Calculated properties

Within DFT (PBEsol), the Ge_Be defect in wurtzite beryllium monoxide (space group P6_3mc, hexagonal) (net charge +2 e) is found to have a Ge-O bond length (3 nearest O atoms) of 1.77 Å, a k_stretch(Ge–O) for the 3 nearest O atoms of 23.1 eV/Å², a 4th shortest Ge–O interatomic distance of 1.78 Å and a bond-stretching force constant k between Ge and its 4th closest O atom of 20.7 eV/Å². The Ge_Mg defect in MgO (magnesium monoxide) (uncharged) was studied in DFT (PBEsol), where its Ge-O bond length (6 nearest O atoms) equals 2.22 Å and its k_stretch(Ge–O) for the 6 nearest O atoms equals 1.3 eV/Å². Ge on Ga's site in alpha-Ga2O3 (space group R-3c) (charge +1) was studied in r2SCAN meta-GGA, where its Ge-O bond length (3 nearest O atoms) equals 1.87 Å, its k_stretch(Ge–O) for the 3 nearest O atoms equals 9.2 eV/Å², its interatomic distance r between Ge and its 4th–6th closest O atoms equals 1.98 Å and its bond-stretching force constant k between Ge and its 4th through 6th closest O atoms equals 3.1 eV/Å². The Ge_In defect in rhombohedral ZnInGaO4 (IGZO) (space group R3m, rhombohedral) (ordered model, q = +1) was studied in HSE06 hybrid DFT (remark: its small supercell probably lowers the symmetry), where its Ge-O bond length (2 nearest O atoms) equals 1.96 Å, its k_stretch(Ge–O) for the 2 nearest O atoms equals 3.6 eV/Å², its 3rd to 5th shortest Ge–O interatomic distance equals 1.96 Å, its spring constant for stretching between germanium and the 3rd to 5th closest oxygen atoms equals 3.1 eV/Å², its 6th shortest Ge–O interatomic distance equals 1.98 Å and its bond-stretching force constant k between Ge and its 6th closest O atom equals 2.2 eV/Å². The Ge_Zn defect in ZnO (zinc monoxide) (net charge +2 e) was studied in HSE06 hybrid DFT, where its Ge-O bond length (4 nearest O atoms) equals 1.79 Å and its k_stretch(Ge–O) for the 4 nearest O atoms equals 17.7 eV/Å².